AuAlGa(110) surface (F-43m), slab thickness = 4.3 Å by r²SCAN+D3(BJ) -> electronic density of states near the Fermi level (within about 0.2 eV) 0.422 states/eV per atom
ZrMoS4 (Pmma), sheet, 2 layers by r²SCAN+rVV10 -> electronic density of states near the Fermi level (within about 0.2 eV) 0.493 states/eV per atom
CoGa<sub>2</sub> (P4/mmm) by GGA-PBE -> electronic density of states near the Fermi level (within about 0.2 eV) 0.450 states/eV per atom, average v<sub>F</sub> 5.076 10⁵ m/s
Pt, (111) film, about 14 Å thick, with Au for the outermost Pt by WC -> electronic density of states near the Fermi level (within about 0.2 eV) 1.228 states/eV per atom
Co, thin (0001)-oriented layer, ca. 12 Å thick by GGA-PBE -> electronic density of states near the Fermi level (within about 0.2 eV) 0.867 states/eV per atom, spin polarisation in the vicinity of the Fermi level -65.09 %, max. atomic spin moment m<sub>s</sub> 1.732 μ_B
InSn (C2/m), (010) surface, 11.5 Å film by GGA-PBE -> electronic density of states near the Fermi level (within about 0.2 eV) 0.413 states/eV per atom
NbWTe4 (#8) by PBE+D3(BJ) -> electronic density of states near the Fermi level (within about 0.2 eV) 0.516 states/eV per atom
TiWNi<sub>2</sub>(110) surface (P4/mmm), slab thickness = 7.5 Å by GGA-PBEsol -> electronic density of states near the Fermi level (within about 0.2 eV) 1.184 states/eV per atom, max. atomic spin moment m<sub>s</sub> 0.000 μ_B